First-principles data

LC-ωPBE-D3(BJ)/SMD//B3LYP-D4 with no outer waters predicts that [Ni(C$_{2}$H$_{8}$N$_{2}$)$_{2}$(H$_{2}$O)$_{2}$]²⁺ + C$_{2}$H$_{8}$N$_{2}$ = [Ni(C$_{2}$H$_{8}$N$_{2}$)$_{3}$]²⁺ + 2 H$_{2}$O (aqueous) (ligand, in any protonation state: ethylenediamine) (remark: the same calculation in ωB97M-V/SMD missed its lab check; the method's mean absolute error on like measurements is 10.4 log units) has a decadic logarithm of the complexation constant at 25 °C of 11.8.
r2SCAN+rVV10 gives the reaction Sr(CH3COO)2* → Sr vacancy + Sr(CH3COO)2(g) at a top Sr atom (originally bonded to 7 F) on (111)-oriented SrF$_{2}$ surface (lateral cell area of 1.29 nm²) (remark: not checked against measurements) an energy to desorb the etch product of 5.76 eV.
B2GP-PLYP-D3(BJ)//ωB97X-D3(BJ) gives the gas-phase dissociative ionization e⁻ + Fe(CO)3(py) → Fe(CO)3⁺ + pyridine + 2 e⁻ (py: pyridine) (remark: not checked against measurements; spin-contaminated) an E$_{th}$ (thermochemical, 0 K) of 8.33 eV.
r2SCAN+rVV10 gives ZrO$_{2}$ + 6.25 at.% La + 6.25 at.% Ta (cation basis), orthorhombic Pbca, antipolar (coherent with the (001) plane of the polar phase at +2% biaxial strain, in its own most stable orientation, one SQS supercell (Zr$_{28}$La$_{2}$Ta$_{2}$O$_{64}$)) an ECN of La of 6.9, a mean interatomic distance from La to its bonded neighbors of 2.396 angstrom, an ECN of Zr of 6.7, a mean interatomic distance from Zr to its bonded neighbors of 2.165 angstrom, an ECN of Ta of 6.7 and a mean interatomic distance from Ta to its bonded neighbors of 2.063 angstrom.
LDA gives tetragonal (P42/nmc) ZrO2 with Al on 6.25% of the cation sites and Cl on 3.12% of the anion sites (stress-free, one quasi-random Zr30Al2O62Cl2 cell) (remark: the same calculation in r2SCAN+rVV10 missed its lab check) an average low-frequency dielectric constant at constant strain of 39.5, a lowest principal static κ at fixed strain of 19.7, a second-largest principal static permittivity at constant strain of 47.1 and an ε$_{max}$^S (static, largest principal value) of 51.6.
r2SCAN molecular dynamics gives the recoil ejection of Br from the surface of initially bare Ge(100), with buckled dimers (p(2×2)), then modified (added HBr: 1.6 per nm²) (kick along the outward normal to the Br atom, which has 1 Br-Ge bond to the surface and is outermost, 1.28 nm² cell at 0 K, one trajectory after a recoil of 3.871 eV) an out-of-plane kinetic energy of the bromine atom at 18.39 fs of 3.13 eV, an out-of-plane kinetic energy of the bromine atom at 38.19 fs of 2.19 eV, an out-of-plane kinetic energy of the bromine atom at 62.39 fs of 1.42 eV, an out-of-plane kinetic energy of the bromine atom at 90.99 fs of 0.89 eV and an out-of-plane kinetic energy of the bromine atom at 128.39 fs of 0.59 eV.
r2SCAN gives Mg on In's site next to a vacancy of In in bixbyite In2O3 (Ia-3) (on the In site with 6 O neighbours at a mean 2.18 Å and the In site with 6 O neighbours at a mean 2.19 Å, net spin 2 μB at charge 0 and 1 μB at charge -1) (remark: such values missed their lab check) an E(q = 0, R$_{eq}$ of q = -1) − E(q = 0, R$_{eq}$ of q = 0) of 0.67 eV, a Huang–Rhys S of the final charge state 0 after a vertical transition at the geometry of charge state -1 of 26, an effective vibrational energy ħΩ of the charge 0 state along the 0/-1 configuration coordinate of 20 meV and an effective vibrational energy ħΩ of the charge -1 state along the 0/-1 configuration coordinate of 30 meV.
PBEsol + a Boltzmann size-effect model predicts that TaIr (#51) (J ⟂ [001] within the (110) surface plane, single crystal, Fuchs-Sondheimer-type diffuse surfaces with p = 0) (remark: not checked against measurements; its bulk resistivity comes from a calculation that missed its lab check; the lattice has imaginary phonons at 295 K in one or more functionals) has a thin-film resistivity at 295 K and 5 nm thickness of 53.5 uOhm cm, a thin-film resistivity at 295 K and 10 nm thickness of 48.7 uOhm cm and a thin-film resistivity at 295 K and 20 nm thickness of 46.4 uOhm cm.
HSE06 on r2SCAN geometries predicts that an O atom (bonded to 2 In and 1 Ga; 2.75 Å from the defect) at an O vacancy holding one H (charge -1; as H on metal; the missing O was bonded to 3 In and 1 Ga; nearest metals In at 1.9 Å, Ga at 2.1 Å, In at 2.1 Å, In at 2.6 Å and In at 3.3 Å) in amorphous In-Ga oxide (In:Ga = 2:1) (remark: such values missed their lab check; a learned potential made the glass; the structure isn't a minimum in HSE06; it may ionize in a larger cell; metals trap two of the electrons, and in HSE06 such forms are almost never as stable as charge +1) has an oxygen-17 quadrupolar coupling C_Q of 4.42 MHz.
r2SCAN gives a Ga atom (bonded to 4 O; 3.90 Å from the defect) at an O vacancy holding two H (charge 0; as two H on metals; the missing O was bonded to 2 In and 2 Ga; nearest metals Ga at 2.2 Å, In at 2.3 Å, In at 2.4 Å, Ga at 2.5 Å and In at 3.4 Å) in non-crystalline In–Ga–Zn oxide with [In]:[Ga]:[Zn] = 2:3:1 (remark: such values missed their lab check; a learned potential made the glass; the sign means little, as η is near 1) a ⁷¹Ga quadrupole coupling constant (C_Q) of 15.4 MHz and an electric field gradient asymmetry parameter of 0.97.
r2SCAN predicts that the $\mathrm{Au_{Zr}}$ defect in baddeleyite (ZrO$_{2}$) (total spin moment of 0 μB in the +1 charge state and 1 μB in the 0 charge state) (remark: one charge is never the lowest (negative U); one vibration describes it poorly; from an extrapolated curve; such values missed their lab check) has a Huang–Rhys S of the final charge state +1 after a vertical transition at the geometry of charge state 0 of 58.
HSE06 gives the $\mathrm{Re_{Mg}}$ defect in MgO (#225) (net charge: +2, number of unpaired electrons: 3) an isotropic on-site force constant of Re of 37.5 eV/Å².
LAK on r2SCAN geometries gives a Zn atom (bonded to 4 O; 3.27 Å from the defect) at interstitial H (charge -1; as a hydroxyl; nearest metals Zn at 2.5 Å, Zn at 2.6 Å, Ga at 2.7 Å, In at 2.9 Å and Zn at 3.0 Å) in non-crystalline In–Ga–Zn oxide with [In]:[Ga]:[Zn] = 1:1:2 (remark: such values missed their lab check; a learned potential made the glass; metals trap two of the electrons, and in HSE06 such forms are almost never as stable as charge +1; includes a lasting rearrangement of the glass) an electric quadrupole interaction constant C_Q(⁶⁷Zn) of 22.7 MHz.
ωB97M-V/SMD//B3LYP-D4 with no outer waters predicts that [Ti(C$_{6}$H$_{5}$O$_{3}$)(OH)(H$_{2}$O)$_{3}$]²⁺(aq) (distorted octahedral, singlet, ligand bound by 1 carbonyl O and 1 phenolic O; ligand, in any protonation state: maltolate) has an intrinsic atomic orbital partial charge on titanium of 1.53 e, an intrinsic atomic orbital charge on the maltolate ligand of -0.09 e, a ⟨q$_{IAO}$⟩ of the H₂O ligands of 0.25 e, a q$_{IAO}$(OH ligand) of -0.18 e and a max q$_{IAO}$(H) of 0.458 e.
HISS predicts that interstitial O near the interface of orthorhombic Hf0.5Zr0.5O2(100) on amorphous SiO2 (1.0 Å into the amorphous SiO2 from interface 2, bonded to 1 O at charge +2, bonded to 1 Hf + 1 Si at charge -2) (remark: one site in one model; a metastable level in HSE06; includes a wider rearrangement of the stack; the same calculation in HSE06 missed its lab check) has a position of the +1/0 level above the valence-band top of orthorhombic Hf$_{0.5}$Zr$_{0.5}$O$_{2}$ of 3.43 eV.
r2SCAN ΔSCF on r2SCAN+rVV10 geometries gives a Si atom (in C5H16NSi2; bonded to N and 2 C, and to Pt of the surface) of reacted SiMe3(NHSiMe3) (split into C5H16NSi2 (on Pt) and CH3 (on Pt)) on uncovered (111) face of platinum (0.94 nm⁻² coverage) (remark: not checked against measurements; other products may be lower) a core-level Si 2p3/2 binding-energy shift (relative to Si bonded to N and 3 C in gaseous SiMe3(NHSiMe3), after adding the adsorbate-free surface's work function) of -0.07 eV, an initial-state part of the Si 2p3/2 shift (relative to Si bonded to N and 3 C in gaseous SiMe3(NHSiMe3), after adding the adsorbate-free surface's work function) of 2.43 eV and a final-state (screening) part of the Si 2p3/2 shift (relative to Si bonded to N and 3 C in gaseous SiMe3(NHSiMe3), after adding the adsorbate-free surface's work function) of -2.50 eV.
r2SCAN ΔSCF predicts that a hydroxyl's O at interstitial H (charge +1) in non-crystalline In–Ga–Zn oxide with [In]:[Ga]:[Zn] = 2:1:3 (remark: a learned potential made the glass; some sites include a lasting rearrangement of the glass) has a 1σ scatter in ΔE$_{B}$(O 1s) over 29 sites of 0.38 eV.
ωB97M-V//r2SCAN+rVV10 predicts that the reaction Sn* + 4 F* + 4 Zn(C2H5)2(g) → Sn vacancy + Sn(C2H5)4(g) + 4 ZnF(C2H5)(g) at a top Sn atom (originally bonded to 5 O and 1 F) on fluorinated (110) face of rutile-phase SnO$_{2}$ carrying 9.3 fluorine atoms per square nanometer (lateral cell area of 1.29 nm²) (remark: r2SCAN+rVV10 missed its lab check on which materials etch; sensitive to the slab's thickness) has a ΔE$_{overall}$ per atom removed of 4.03 eV.
CCSD(T)//ωB97X-D3(BJ) gives the vapor-phase oxidative addition (OA) step MoBr$_{4}$ + H$_{2}$O → MoH(OH)Br$_{4}$ (remark: the same calculation in ωB97M-V missed its lab check on activation energies; its basis overbinds saddles with such heavy atoms, so the barrier is probably too low) a ΔH‡(298 K) relative to separated reactants on the triplet surface of 265.1 kJ/mol.
r2SCAN predicts that a Ga atom (bonded to 5 O; to 4 O without the defect; 2.64 Å from the defect) at interstitial H (charge -1; as a hydroxyl; nearest metals Zn at 2.5 Å, Ga at 2.5 Å, Ga at 2.6 Å, Zn at 2.9 Å and Ga at 3.1 Å) in non-crystalline In–Ga–Zn oxide with [In]:[Ga]:[Zn] = 1:2:1 (remark: not checked against measurements; a learned potential made the glass; it may ionize in a larger cell; metals trap two of the electrons, and in HSE06 such forms are almost never as stable as charge +1; includes a lasting rearrangement of the glass; without the cell's charged background, about 0.2 eV higher per unit of positive charge; with the core hole its sign may differ) has an initial-state contribution to the Ga 1s binding energy shift from the average over Ga atoms in the defect-free film of -0.28 eV and an initial-state Ga 1s core-level shift (CLS) from the same atom's binding energy in the pristine structure of -0.38 eV.
B3LYP-D4/C-PCM gives the intermediate in the aqueous cleavage of the Si-H bond of Si(OSiH3)(SiH3)2-H (a cluster model of silicon's native oxide) by HF2⁻ with NH4⁺ (3 further explicit waters, etchant at 1 mol/L, its parts already together, associative path; at this point: adduct) a d(Si–H) for the bond to the leaving group of 1.482 angstrom, an interatomic distance between Si and F in the new bond of 1.892 angstrom and an angle subtended at the central atom by the added group and the leaving group of 86 degrees.
harmonic transition-state theory on RPBE//rev-vdW-DF2 predicts that loss of one H atom from adsorbed CH$_{3}$CH(CH$_{3}$)NCHCH$_{3}$ to the surface, forming CH$_{3}$CH(CH$_{3}$)NCCH$_{3}$* and H*, on Al-terminated NiAl(100) has a log10 of the forward rate constant in s⁻¹ at 200 °C of 10.1, a log10 of the forward rate constant in s⁻¹ at 300 °C of 10.6, a log10 of the forward rate constant in s⁻¹ at 400 °C of 11.1, a log10 of the reverse reaction rate per site in s⁻¹ at unit coverages and 300 °C of 8.1 and a log10 of the reactive uptake coefficient per gas-surface collision at T = 300 °C of 0.0.
ωB97M-V/SMD//B3LYP-D4 gives the aqueous cleavage of the Si-O bond of SiF3-OSiH3 (a cluster model of SiO2) by HF (2 further explicit waters, etchant at 1 mol/L, associative path) (remark: this method missed its lab check) a ΔG‡(25 °C, largest rise from reactants or any earlier minimum) of 42.5 kJ/mol, a lg(k/s⁻¹) per bond from Eyring theory at 25 °C and c(etchant) = 1 mol/L of 5.4 and a log_10 of the second-order transition-state theory rate constant per bond in M⁻¹ s⁻¹ (25 °C, dilute limit) of 5.4.
rev-vdW-DF2 gives an adlayer of atomic C on Al/Cu-terminated θ-CuAl2(101) (1.41 nm² cell) (remark: not checked against measurements; the surface itself rearranges; lies above a mixture of thinner and denser layers in rev-vdW-DF2) a mean energy of formation per adsorbate from CH$_{4}$(g) and H$_{2}$(g) at 2.1 per nm² of 2.08 eV, a mean energy of formation per adsorbate from CH$_{4}$(g) and H$_{2}$(g) at 4.3 per nm² of 2.03 eV and a mean energy of formation per adsorbate from CH$_{4}$(g) and H$_{2}$(g) at 6.4 per nm² of 2.04 eV.